{"formula": "RbK2OCl", "sg": "P4/mbm", "xc": "SCAN0", "V/N [A^3/atom]": 27}